Pa3 Sc1 [Pm-3m]
functional: PBE
calculated band-gap energy: 0.00 eV

Li1 Pd2 Y1 [Fm-3m]
functional: r2SCAN
calculated band-gap energy: 0.00 eV

scheelite YLF
functional: an optimally tuned hybrid with spin-orbit coupling
calculated band-gap energy: 13.52 eV
expt.: optical gap = 10.7 eV (single crystal, reflection spectra)

Li2 S3 Si1 [Cmc2<sub>1</sub>]
functional: HSE06
calculated band-gap energy: 4.13 eV

Li2PbO3 [C2/c]
functional: HSE06+D3
calculated band-gap energy: 2.58 eV

beryllium hydroxide [P-4m2]
functional: HSE06
calculated band-gap energy: 6.66 eV

rhombohedral KIO3 [R3m]
functional: DD-RSH-CAM with spin-orbit coupling
calculated band-gap energy: 4.87 eV
expt.: KIO3 (P1): optical gap = 4.02 eV (single crystal, 298 K, optical absorption edge)

P1 Tl1 Zr2 [R-3m]
functional: r2SCAN+rVV10
calculated band-gap energy: 0.00 eV

Ga2 La1 Pd3 [P6/mmm]
functional: r2SCAN
calculated band-gap energy: 0.00 eV

Li2 O4 Pb1 Zn1 [I-4]
functional: DD-r2SCANH with spin-orbit coupling
calculated band-gap energy: 3.17 eV

O8 Po1 Si2 Zr1 [I-4m2]
functional: HSE06
calculated band-gap energy: 4.95 eV

Mo1 Si3 W1 [P4/nmm]
functional: r2SCAN
calculated band-gap energy: 0.00 eV

silver thioarsenate [Pmn2<sub>1</sub>]
functional: DD-RSH-CAM with spin-orbit coupling
calculated band-gap energy: 1.96 eV

Cl2 Se1 Sr2 [P-3m1]
functional: GW (G0W0@r2SCAN)
calculated band-gap energy: 5.72 eV

Al1 K4 Na1 O4 [I-4]
functional: PBE
calculated band-gap energy: 1.48 eV

ScOBr [P4/nmm]
functional: HSE06+D3
calculated band-gap energy: 3.56 eV